gas-phase dissociative electron attachment e⁻ + Sb(OMe) → Sb + OCH3⁻ by B2GP-PLYP-D3(BJ)//ωB97X-D3(BJ) (remark: not checked against measurements) → thermochemical threshold at 0 K 1.01 eV
aqueous reaction SiF2NH(SiH2NH)2 (ring cluster model of silicon nitride) + HF2⁻ with Si–N cleavage at SiF2-NH, 3 further explicit waters, etchant at 1 mol/L, associative path by ωB97M-V/SMD//B3LYP-D4 (remark: this method missed its lab check; ωB97M-V's Si-N barriers are far below those from measured etch rates) → electronic part (gas phase) of the Gibbs activation barrier at 25 °C -49.2 kJ/mol, continuum solvation component of the Gibbs free energy barrier at 25 °C 34.8 kJ/mol, ZPE contribution to ΔG‡ at 25 °C 12.9 kJ/mol, thermal enthalpy term in the activation free energy at 25 °C -2.3 kJ/mol, entropic barrier −TΔS‡ at 25 °C 62.7 kJ/mol
CoSi2, (223) slab, fluorite structure, unreconstructed, terrace ending in a whole Si-Co-Si layer, vicinal to (111), third lowest-energy edge termination in PBEsol at midway chemical potentials, whose least coordinated atom is Co with 4 neighbours, with 1 fewer Si atom per period than the crystal and its terraces would have by RPBE on rescaled PBEsol geometries (remark: not checked against measurements) → work function φ 4.59 eV
Si–N bond cleavage in the silicon nitride cluster model Si(NH2)2(OH)-NHSiH3 by HF with HCl in aqueous solution, 3 further explicit waters, etchant at 1 mol/L, its parts already together, associative path by ωB97M-V/SMD//B3LYP-D4 (remark: this method missed its lab check) → free energy ΔG of the fourth reaction intermediate referenced to infinitely separated reactants (adduct, 25 °C) -134.2 kJ/mol, free energy of TS5 (Si-N bond breaking) at 25 °C with respect to the separated reactants -109.4 kJ/mol, relative free energy of the product complex (PC) at 25 °C, with the sum of the isolated reactants set to zero -145.4 kJ/mol